{"formula": "tetragonal Cs2TaClBr5", "sg": "I4mm, No. 107", "case": "S incorporated on the Cl sublattice, 1 in 4", "xc": "DFT (PBEsol)", "electronic density of states near the Fermi level (within about 0.4 eV) [states/eV per atom]": 0.652}
{"formula": "orthorhombic intermetallic Mg5In6Al", "sg": "Immm, No. 71", "case": "neutral Mg on the In site (next to 1 Al, 4 In and 7 Mg), 36-atom cell, from the pure elements", "xc": "HSE06 hybrid DFT", "remark": "doubtful: it includes the strain energy of another functional's geometry", "formation energy [eV]": 0.00}
{"formula": "NaBaAgSnSe4", "sg": "I-4", "case": "(100) surface, 7.4 Å film", "xc": "HSE06 hybrid DFT", "theoretical energy gap [eV]": 2.58}
{"formula": "iridium (Ir)", "case": "(0001) surface slab, about 13 Å thick, with Pd for the outermost Ir", "xc": "r2SCAN meta-GGA", "workfunction [eV]": 4.96}
{"formula": "monoclinic intermetallic Ba3Pt7Ga2", "sg": "C2/m, No. 12", "xc": "DFT (PBEsol)", "remark": "doubtful: it relaxed to a cell whose proportions differ from the given one's by over 8%", "lowest Γ-point phonon frequency excluding acoustic modes (imaginary reported as negative) [cm^-1]": 58.85}
{"formula": "CsMoO3", "sg": "P21/m", "case": "(110) surface, 8.0 Å film", "xc": "DFT-LDA", "ionization energy [eV]": 3.47}
{"formula": "rhombohedral ordered Cd0.4Zn0.6Se", "sg": "R3m, No. 160", "xc": "HSE06 hybrid DFT", "V/N [A^3/atom]": 25.4}
{"formula": "monoclinic V2Mo2C3 (vanadium molybdenum carbide)", "sg": "C2/m, No. 12", "case": "(0 0 1) surface, 5.1 Å film", "xc": "DFT (PBEsol)", "workfunction [eV]": 3.84}